First-principles data

According to harmonic transition-state theory on optB88-vdW//rev-vdW-DF2, the reaction Rh(acac)3* → Rh(CH3C(O)CHC(CH2)O)(acac)2* + H* on Rh(111) precovered with 10.2 Si per nm² (1.57 nm² cell, acac: acetylacetonate) (remark: the same calculation in rev-vdW-DF2 missed its lab check on clean surfaces' barriers; the barrier may be too high, as the path starts above the reactants' lowest state; the surface itself rearranges; may be too fast, as any rise to the separated fragments isn't counted) has a log10 of the forward rate constant in s⁻¹ (200 °C) of 1.8, a log10 of the forward rate constant in s⁻¹ (300 °C) of 3.5, a log10 of the forward rate constant in s⁻¹ (400 °C) of 4.7 and a log10 of the reaction probability per collision from the gas (300 °C) of -0.1.
At the harmonic transition-state theory on r2SCAN+rVV10//rev-vdW-DF2 level, the dissociation of adsorbed CH3CH2C(O)CHCHCHC into adsorbed CH3CH2C(O)CHCCHC and H on Ru(0001) (remark: the same calculation in rev-vdW-DF2 missed its lab check on barriers) shows a log10 of the forward rate constant in s⁻¹ (200 °C) of 10.0, a log10 of the forward rate constant in s⁻¹ (300 °C) of 10.6, a log10 of the forward rate constant in s⁻¹ (400 °C) of 11.1 and a log10 of the backward rate constant in s⁻¹ (300 °C, per site at unit coverages) of 7.3.
According to harmonic transition-state theory on r2SCAN+rVV10//rev-vdW-DF2, the reaction BH2* → BH* + H* on Mo(111) (remark: the same calculation in rev-vdW-DF2 missed its lab check on barriers) has a log10 of the forward rate constant in s⁻¹ (200 °C) of 8.9, a log10 of the forward rate constant in s⁻¹ (300 °C) of 9.6, a log10 of the forward rate constant in s⁻¹ (400 °C) of 10.2 and a log10 of the backward rate constant in s⁻¹ (300 °C, per site at unit coverages) of 8.7.